Calculated properties

When S replacing As (S(As)) (site 3 of 3) in ordered AlAs₀.₅Sb₀.₅ in P1, triclinic (1-in-6 replacement) is calculated with DFT (PBE), the substitution energy E_sub is 0.30 eV. When S substituting for N (site 4 of 4) in YSc5N6 in P2/m (1 in 12) is calculated with PET-OMat-S (machine-learned potential), the substitution energy E_sub is 0.70 eV. We ran r2SCAN meta-GGA on Na substituting for Li (site 1 of 2) in β-Li3PO4 in Pmn21 (1 in 12) (remark: doubtful: it includes the strain energy of another functional's geometry) and found that its substitution energy E_sub is 0.72 eV. We ran PET-MAD-S 1.6 (machine-learned potential) on Zr substituting for Ta in Hf2TaNbN4 in P3m1 (1 in 4) and found that its substitution energy E_sub is -1.38 eV. We ran DFT (PBE) on W replacing Mo (W(Mo)) in HfMoSi₂C₄ in P3m1, trigonal (1-in-4 replacement) and found that its substitution energy E_sub is 0.00 eV. When N replacing O (N(O)) (site 2 of 2) in NaInRe₂O₈ in I4̄, tetragonal (1-in-16 replacement) is calculated with DFT (PBEsol), the substitution energy E_sub is 3.31 eV. When B replacing C (B(C)) in LiC₆ in Cmmm, orthorhombic (1-in-24 replacement) is calculated with PBE+D3 (remark: doubtful: it includes the strain energy of another functional's geometry), the substitution energy E_sub is -0.96 eV. We ran r2SCAN meta-GGA on Ba replacing La (Ba(La)) in KLaSiS₄ in P2₁/m, monoclinic (1-in-4 replacement) and found that its substitution energy E_sub is 2.38 eV. We ran RPBE on Cl substituting for Br in SrHBr in P4/nmm (1 in 16) (remark: doubtful: it includes the strain energy of another functional's geometry) and found that its substitution energy E_sub is -0.40 eV. When Y replacing Hf (Y(Hf)) (site 1 of 2) in ordered Hf₀.₇₅Zr₀.₂₅S₂ in P3̄m1, trigonal (1-in-9 replacement) is calculated with rVV10, the substitution energy E_sub is 0.34 eV. We ran SCAN on Si replacing Zr (Si(Zr)) in m-zirconium dioxide (1-in-8 replacement) (remark: doubtful: it includes the strain energy of another functional's geometry) and found that its substitution energy E_sub is 4.35 eV. When As substituting for S (5-fold site) in Ba2CuHgS4 in P4/mmm (1 in 16) is calculated with r2SCAN meta-GGA, the substitution energy E_sub is 2.23 eV.